Calculated properties

r2SCAN gives interstitial N in wurtzite ZnO in P63mc (charge +3) (remark: such values missed their lab check, which had only other elements; metastable, as the same atoms form a lower defect) an initial-state Zn 2p core-level binding energy shift relative to the pristine crystal, averaged over 2 atoms at 2.6 Å from the defect center (lower value of 2 inequivalent site types at that distance) of 1.78 eV, an initial-state Zn 2p core-level binding energy shift relative to the pristine crystal for an atom 2.6 Å from the defect center (higher value of 2 inequivalent site types at that distance) of 2.64 eV, a Zn 2p XPS binding energy shift from the pristine host (initial-state approximation, one atom 2.7 Å away from the defect center) of 0.98 eV, an initial-state Zn 2p core-level shift (CLS) in binding energy vs. pristine bulk, mean over 2 atoms 2.8 Å from the defect centre of 1.96 eV, a Zn 2p XPS binding energy shift from the pristine host (initial-state approximation, one atom 3.6 Å away from the defect center) of 0.97 eV and an initial-state Zn 2p core-level shift (CLS) in binding energy vs. pristine bulk, mean over 2 atoms 4.1 Å from the defect centre of 2.00 eV.
r2SCAN gives Al_Ga–Sn_Ga in IGZO (InGaZnO₄) in P2/m, no. 10 (ordered rows of gallium and zinc, defect charge +1) (remark: such values missed their lab check, which had only other elements) a Zn 2p XPS binding energy shift from the pristine host (initial-state approximation, one atom 2.8 Å away from the defect center) of 0.58 eV, a Ga 2p XPS binding energy shift from the pristine host (initial-state approximation, one atom 3.5 Å away from the defect center) of 0.32 eV, a Ga 2p XPS binding energy shift from the pristine host (initial-state approximation, one atom 3.6 Å away from the defect center) of 0.56 eV, a Zn 2p XPS binding energy shift from the pristine host (initial-state approximation, one atom 4.2 Å away from the defect center) of 0.27 eV, a Zn 2p XPS binding energy shift from the pristine host (initial-state approximation, one atom 4.4 Å away from the defect center) of 0.51 eV and a Ga 2p XPS binding energy shift from the pristine host (initial-state approximation, one atom 4.9 Å away from the defect center) of 0.18 eV.